Simulation summary

We ran RPBE at r2SCAN's lattice on a defect pair of Mg at the Ga position and O at the As position in GaAs (charge -2, Cs symmetry, local vibrational mode: the 3rd highest of 3) and found that its harmonic mode frequency ω (64-site supercell, Brillouin zone sampled at one point) is 307 cm^-1.
We ran PBEsol on an isolated Re adatom on Rh(110) (remark: the same calculation in r2SCAN+rVV10 missed its lab check on barriers; the adatom is metastable, as it's lower once it enters or rearranges the surface; it may sink or react before it hops) and found that its ΔE_hop, easy direction is 0.558 eV, its activation energy for surface diffusion by hopping, second-lowest-barrier direction is 2.404 eV and its activation energy for adatom exchange with a surface atom is 0.542 eV.